{"formula": "OH/H-terminated Ge(100)-(2×1) (one of each per dimer, all OH on one side of the row)", "case": "etch step (*Ge)2(*GeH)Ge(OH) + HF(g) → (*Ge)(*GeH)GeF(OH) + *GeH (HF breaking the Ge-Ge back bond), at the Ge that starts bonded to O at 1.80, Ge at 2.44, Ge at 2.45 and Ge at 2.52 Å, whose 2.44 Å bond breaks, 1.28 nm² cell", "xc": "r²SCAN+rVV10", "remark": "so low a frequency is only rough", "TS imag. freq. (lower limit) [cm-1]": 174}
{"formula": "bare (101) surface of anatase TiO₂", "case": "reaction SiH(NMe2)3 → SiH(NMe2)2* + NMe2* (dissociative adsorption), 1.16 nm² cell", "xc": "r²SCAN+rVV10", "remark": "so low a frequency is only rough", "lower bound on the imaginary barrier frequency ω‡ [cm-1]": 184}
{"formula": "otherwise H-terminated Si(110)", "case": "reaction I* + H* → HI(g) (recombinative desorption) at two bonded surface atoms (Si-I and Ge-H), 1.25 nm² cell", "xc": "r²SCAN+rVV10", "remark": "the saddle may be that of another motion; so low a frequency is only rough", "lower bound on the imaginary barrier frequency ω‡ [cm-1]": 21}
{"formula": "AlN(10-10) surface with one OH on every surface Al atom and one H on every surface N atom", "case": "etch step *Al + *NH + HF(g) + HF(g) → *Al-F + *NH-H + HF(g) (HF splitting its H-F bond over Al and NH, with a second HF as the proton's relay), 0.93 nm² cell", "xc": "r²SCAN+rVV10", "remark": "other bonds change too; the saddle covers only a later part of the step; the surface is metastable, as it has a lower form; so low a frequency is only rough", "TS imag. freq. (lower limit) [cm-1]": 132}